## cobalt manganite (I41/amd)
r²SCAN+U results
volume: 10.9 Å³/atom

## CuSi (Immm)
DFT (r2SCAN) results
volume: 13.8 Å³/atom

## Ni4Ge3Si (P21/m)
r²SCAN+rVV10 results
volume: 12.8 Å³/atom

## SmAgS2 (I41md)
DFT (r2SCAN) results
volume: 23.1 Å³/atom

## Ni8Cu6Zn (P-3m1)
DFT (r2SCAN) results
volume: 11.0 Å³/atom

## Rb2MnTeO6 (P-3m1)
r²SCAN+U results
volume: 16.9 Å³/atom

## Cs2Ga2Te3S (C2/c)
hybrid DFT (HSE06) results
volume: 37.5 Å³/atom

## VGa2Al (I-4m2)
r²SCAN+rVV10 results
volume: 14.2 Å³/atom

## TaMo2Te5I (Pmmn)
r²SCAN+rVV10 results
volume: 26.3 Å³/atom

## BeAu2O4 (I41/a)
r²SCAN+rVV10 results
volume: 11.5 Å³/atom

## LuTe3 (P-1)
r²SCAN+rVV10 results
volume: 33.4 Å³/atom

## Ta10Ir2Ga3 (Pnnm)
DFT (r2SCAN) results
volume: 16.6 Å³/atom

## Cu6Cd6Al5GeS18 (Pm)
r²SCANh results
volume: 20.7 Å³/atom

## Ba11Ga9C60 (Amm2)
r²SCAN+rVV10 results
volume: 15.2 Å³/atom

## NaInN (P63/mmc)
DFT (r2SCAN) results
volume: 19.5 Å³/atom

## Ti5Hg3B4CN (P3m1)
DFT (PBEsol) results
volume: 12.2 Å³/atom

## AgTa3V2O13 (C2)
r²SCAN+rVV10 results
volume: 12.2 Å³/atom

## CsGe6Nb24Te24 (P4/m)
r²SCAN+rVV10 results
volume: 29.1 Å³/atom

## MgHgAl (P-3m1)
DFT (r2SCAN) results
volume: 20.4 Å³/atom

## Mg3Zr4N7 (R3m)
DFT (r2SCAN) results
volume: 12.6 Å³/atom

## PrZnAsO (P4/nmm)
DFT (r2SCAN) results
volume: 18.8 Å³/atom

## Sr15Co2Sc2Ti6O35 (P-1)
DFT (r2SCAN) results
volume: 12.9 Å³/atom

## GaAlSb2 (I-42d)
HSE06+D3 results
volume: 27.9 Å³/atom

## GaSnTaO6 (P42nm)
DFT-LDA results
volume: 11.0 Å³/atom